Computed values

chalcopyrite CuBSe2 (I-42d), +1% biaxial strain in the (001) plane by rVV10 => volume 18 Å³ per atom
rhombohedral In2CoNiSb2 (R3m), -0.5% biaxial strain in the (10-10) plane by PBEsol => lowest optical phonon at the zone centre (negative if imaginary) 75.70 cm⁻¹
tetragonal ordered GeS0.5Se0.5 (I-42d) by PET-OMat-S (machine-learned potential) (remark: doubtful: it relaxed to a cell whose proportions differ from the given one's by over 8%) => lowest optical phonon at the zone centre (negative if imaginary) -118.5 cm⁻¹
YAgS2 (Pmm2) by rSCAN => calculated band gap 0.0 eV
hexagonal RbSrCO3F (P-6m2) by PBEsol (remark: without LO-TO splitting) => highest zone-center phonon 1434 cm⁻¹
TaW5 (Cmmm) by r²SCAN => elastic Debye temperature 358.1 K
CsRb2NbSe3Te (Cm), +3% uniaxial strain along [010] by MS0 => energy relative to the unstrained cell 1.408 meV/atom, uniaxial stress, positive in tension 0.371 GPa
rhombohedral HgCd4STe4 (R3m), -0.8% biaxial strain in the (0001) plane by Stillinger-Weber (force field) => energy relative to the unstrained cell 1.112 meV/atom, mean in-plane stress, positive in tension -0.704 GPa